Computed values

Compound & Space group & Case & Functional & Remark & Result \\
\hline
alpha-FeBiO3 & - & substitutional Y impurity at the Bi site, 1 in 8 & r2SCAN & - & total spin magnetic moment of the cell 0.000 μ_B; maximum local spin moment 3.904 μ_B \\
MoHfO4 & I41/amd, No. 141 & neutral interstitial Xe atom, 24-atom cell & r2SCAN+rVV10 & doubtful & total spin magnetic moment of the cell 4 μ_B; maximum local spin moment 1.125 μ_B \\
chalcopyrite CuBSe2 & - & substitutional Mn impurity at the B site, 1 in 10 & r2SCAN+rVV10 & - & total spin magnetic moment of the cell 4.058 μ_B; maximum local spin moment 4.088 μ_B \\
Al2Ga2ZnMgO8 & Imm2, No. 44 & neutral interstitial H atom, 28-atom cell & LAK & - & total spin magnetic moment of the cell 1 μ_B; maximum local spin moment 0.338 μ_B \\
ZnCu2GeTe4 & I-42m, No. 121 & substitutional Co impurity at the Cu site, 1 in 8 & MS1 & doubtful: the moment doesn't fit the electron count, so bands are partly filled on this k-mesh & total spin magnetic moment of the cell 2.373 μ_B; maximum local spin moment 2.191 μ_B \\
Tl2ScKI6 & R3, No. 146 & neutral Tl self-interstitial, 30-atom cell & PBEsol & - & total spin magnetic moment of the cell 1 μ_B; maximum local spin moment 0.426 μ_B \\
BaSbGaS4 & P21/m, No. 11 & substitutional Br impurity at the S site (site 1 of 3), 1 in 16 & HSE06 & doubtful & total spin magnetic moment of the cell 1 μ_B \\
Co3FeMg2 & R-3m, No. 166 & substitutional Zn impurity at the Co site, 1 in 12 & r2SCAN & doubtful & total spin magnetic moment of the cell 26.23 μ_B \\
wurtzite GaP & - & substitutional Ti impurity at the Ga site, 1 in 18 & r2SCAN & - & total spin magnetic moment of the cell 1 μ_B; maximum local spin moment 0.737 μ_B \\
AlSiCN & P3m1, No. 156 & substitutional Bi impurity at the Si site, 1 in 18 & LDA & - & total spin magnetic moment of the cell 0.926 μ_B; maximum local spin moment 0.147 μ_B \\
Re2CoO8 & P-3, No. 147 & neutral vacancy on the O sublattice (1-fold site), 33-atom cell & HSE06 & - & total spin magnetic moment of the cell 9 μ_B; maximum local spin moment 2.728 μ_B \\
SrWO4 & C2/c & Ga substituting for W, 1 in 4 & r2SCAN+rVV10 & - & total spin magnetic moment of the cell 3 μ_B; maximum local spin moment 0.732 μ_B \\
SrO2 & Cmcm, No. 63 & substitutional Bi impurity at the Sr site, 1 in 12 & AM05 & - & total spin magnetic moment of the cell 1 μ_B; maximum local spin moment 0.315 μ_B \\
Li2SiTeO6 & R3 & Ta substituting for Te, 1 in 7 & SCAN & - & total spin magnetic moment of the cell 1 μ_B; maximum local spin moment 0.137 μ_B \\
N2H3I3 & P21/m, No. 11 & neutral vacancy on the I sublattice (site 2 of 3), 32-atom cell & r2SCAN+D3(BJ) & - & total spin magnetic moment of the cell 1 μ_B; maximum local spin moment 0.622 μ_B \\
CdAs2 & I4122, No. 98 & substitutional Cr impurity at the Cd site, 1 in 16 & PBEsol & - & total spin magnetic moment of the cell 3.985 μ_B; maximum local spin moment 3.520 μ_B \\
Sn2CrBaF8 & P-1, No. 2 & substitutional In impurity at the Sn site, 1 in 6 & rVV10 & - & total spin magnetic moment of the cell 11 μ_B; maximum local spin moment 3.039 μ_B \\
chalcopyrite ZnSnAs2 & I-42d & Mo substituting for Sn, 1 in 8 & PBEsol & - & total spin magnetic moment of the cell 1.957 μ_B; maximum local spin moment 1.162 μ_B \\
α-V2O5 & Pmmn & Fe substituting for V, 1 in 8 & r2SCAN & - & total spin magnetic moment of the cell 3 μ_B; maximum local spin moment 1.939 μ_B \\
SnCu2MgTe4 & I-42m, No. 121 & substitutional Nb impurity at the Sn site, 1 in 4 & r2SCAN+rVV10 & - & total spin magnetic moment of the cell 1 μ_B; maximum local spin moment 0.874 μ_B \\
ZnCdGeO4 & Cm, No. 8 & substitutional N impurity at the O site (site 4 of 8), 4.17% N & AM05 & - & total spin magnetic moment of the cell 1 μ_B; maximum local spin moment 0.566 μ_B \\
NbCa2N3 & Cmc21, No. 36 & neutral interstitial H atom, 36-atom cell & r2SCAN & - & total spin magnetic moment of the cell 1 μ_B; maximum local spin moment 0.178 μ_B \\
MoMgF6 & C2/m, No. 12 & substitutional S impurity at the F site (site 1 of 2), 1 in 24 & vdW-DF-C09 & - & total spin magnetic moment of the cell 7 μ_B; maximum local spin moment 1.594 μ_B \\
Mo2Zn3O9 & P21/m, No. 11 & substitutional Ga impurity at the Zn site (site 3 of 3), 1 in 6 & LDA & doubtful & total spin magnetic moment of the cell 0.333 μ_B; maximum local spin moment 0.111 μ_B \\
NbTaK2O6 & Cm, No. 8 & substitutional Ti impurity at the Nb site, 1 in 4 & PBEsol & doubtful & total spin magnetic moment of the cell 0.439 μ_B; maximum local spin moment 0.039 μ_B \\
TiLa2MgO6 & C2/m, No. 12 & neutral Mg-on-La antisite, 30-atom cell & EV93 & - & total spin magnetic moment of the cell 0.997 μ_B; maximum local spin moment 0.384 μ_B \\
KAsS3 & P1, No. 1 & substitutional Cl impurity at the S site (2-fold site), 1 in 18 & r2SCAN & - & total spin magnetic moment of the cell 1 μ_B; maximum local spin moment 0.315 μ_B \\
RbKHgTe & F-43m & Ba substituting for K, 1 in 8 & r2SCAN & doubtful: the moment doesn't fit the electron count, so bands are partly filled on this k-mesh & total spin magnetic moment of the cell 0.676 μ_B; maximum local spin moment 0.030 μ_B \\
SnSrP2O8 & P-3, No. 147 & neutral interstitial H atom, 36-atom cell & N12 & doubtful & total spin magnetic moment of the cell 0.002 μ_B; maximum local spin moment 0.002 μ_B \\
minium (Pb3O4) & - & substitutional B impurity at the O site (site 1 of 2), 1 in 16 & AM05 & - & total spin magnetic moment of the cell 0.997 μ_B; maximum local spin moment 0.225 μ_B \\
kusachiite (CuBi2O4) & - & substitutional Pb impurity at the Bi site, 1 in 8 & r2SCAN+rVV10 & not the ground state & total spin magnetic moment of the cell 3 μ_B; maximum local spin moment 0.591 μ_B \\
SiO2 & P212121 & Li substituting for Si (site 1 of 2), 1 in 8 & GAM & - & total spin magnetic moment of the cell 3 μ_B; maximum local spin moment 0.619 μ_B \\